Crystal  Case  Method  Remark  Result
MoS$_{2}$ (4 ML, layer sequence AbA BcB CbC BcB)  stacking sequence read from the bottom up, capital letters denote anions  r2SCAN+rVV10  -  vdW gap d$_{vdW}$ between layers 1 and 2 from the bottom (atomic plane to atomic plane) 3.097 angstrom; vdW gap d$_{vdW}$ between layers 2 and 3 from the bottom (atomic plane to atomic plane) 3.109 angstrom; vdW gap d$_{vdW}$ between layers 3 and 4 from the bottom (atomic plane to atomic plane) 3.117 angstrom
a 5-layer stack of WS2 in AbA BcB AbA CaC AbA stacking  sites lettered from the bottom, anions in capitals  LDA  not checked against measurements  vdW gap d$_{vdW}$ between layers 1 and 2 from the bottom (atomic plane to atomic plane) 2.936 angstrom; vdW gap d$_{vdW}$ between layers 2 and 3 from the bottom (atomic plane to atomic plane) 2.942 angstrom; vdW gap d$_{vdW}$ between layers 3 and 4 from the bottom (atomic plane to atomic plane) 2.944 angstrom; vdW gap d$_{vdW}$ between layers 4 and 5 from the bottom (atomic plane to atomic plane) 2.939 angstrom
5-layer stack of BN in Ab Bc Ca Bc Cb stacking  stacking sequence read from the bottom up, capital letters denote anions  r2SCAN+rVV10  -  vdW gap d$_{vdW}$ between layers 1 and 2 from the bottom (atomic plane to atomic plane) 3.277 angstrom; vdW gap d$_{vdW}$ between layers 2 and 3 from the bottom (atomic plane to atomic plane) 3.263 angstrom; vdW gap d$_{vdW}$ between layers 3 and 4 from the bottom (atomic plane to atomic plane) 3.261 angstrom; vdW gap d$_{vdW}$ between layers 4 and 5 from the bottom (atomic plane to atomic plane) 3.285 angstrom
AbA-CaC-AbA-BaB stacking polytype of 4-layer WSe$_{2}$  stacking sequence read from the bottom up, capital letters denote anions  r2SCAN+rVV10  -  vdW gap d$_{vdW}$ between layers 1 and 2 from the bottom (atomic plane to atomic plane) 3.278 angstrom; vdW gap d$_{vdW}$ between layers 2 and 3 from the bottom (atomic plane to atomic plane) 3.273 angstrom; vdW gap d$_{vdW}$ between layers 3 and 4 from the bottom (atomic plane to atomic plane) 3.263 angstrom